Simulation summary

r2SCAN meta-GGA gives Cs₅Au₂Br (Cmcm) an average atomic basin volume of cesium from Bader analysis of 66.5 Å3, an average atomic basin volume of gold from Bader analysis of 59.7 Å3 and an average atomic basin volume of bromine from Bader analysis of 52.0 Å3.

r2SCAN meta-GGA predicts that ZrTi3Zn8 (P3m1) has an average atomic basin volume of zirconium from Bader analysis of 16.0 Å3, an average atomic basin volume of titanium from Bader analysis of 13.1 Å3 and an average atomic basin volume of zinc from Bader analysis of 15.9 Å3.

r2SCAN meta-GGA predicts that La4MgSi3O13 (P63) has an average atomic basin volume of lanthanum from Bader analysis of 18.1 Å3, an average atomic basin volume of magnesium from Bader analysis of 5.3 Å3, an average atomic basin volume of silicon from Bader analysis of 2.8 Å3 and an average atomic basin volume of oxygen from Bader analysis of 14.7 Å3.

r2SCAN meta-GGA predicts that Mn₄Ni₁₅Zn (P4/mmm) has an average atomic basin volume of manganese from Bader analysis of 10.0 Å3, an average atomic basin volume of nickel from Bader analysis of 11.5 Å3 and an average atomic basin volume of zinc from Bader analysis of 10.4 Å3.